Calculations on Na2AlNiO4 (P2/m) with PBEsol+SOC (remark: not the ground state) yield a maximum local spin moment of 0.763 μ_B and a highest atom-resolved orbital moment m_L in absolute value of 0.043 μ_B.
With PBEsol+U+SOC, we obtain for GdLiS2 (R-3m) (constrained to the GdInS2 lattice) a maximum local spin moment of 6.833 μ_B and a highest atom-resolved orbital moment m_L in absolute value of 0.006 μ_B.
With rev-vdW-DF2, we obtain for MnRh3Ga2 (P-3m1) (moments aligned ↑↑↓↓) a maximum local spin moment of 3.569 μ_B.
With HSEsol, we obtain for CoAl2SeO8 (Cmmm) a maximum local spin moment of 0.831 μ_B.
Experimentally, CaCuO2 (P4/mmm) has an ordered moment of 0.51 μB (for Cu). With revTPSS, we obtain for CaCuO2 (Pmmn) a maximum local spin moment of 0.599 μ_B.
Calculations on KRhF6 (R-3) with HSE06 yield a maximum local spin moment of 1.356 μ_B.
With PBEsol+SOC, we obtain for chromium sulfide chloride (Pmmn) ((001) in-plane biaxial strain of +1%) a maximum local spin moment of 2.908 μ_B and a highest atom-resolved orbital moment m_L in absolute value of 0.026 μ_B.
With r²SCAN, we obtain for BaAl2Mn2O8 (P-3) a maximum local spin moment of 2.629 μ_B.